PBEsol+DMFT gives Al4Ir2Mn [R-3m, no. 166] a largest lasting moment of a d shell in the paramagnet of 3.011 μB and a largest instantaneous moment of a d shell of 3.247 μB.
r2SCAN predicts that TiZrRb4P4 [I222, no. 23] has a calculated band gap of 0.8 eV.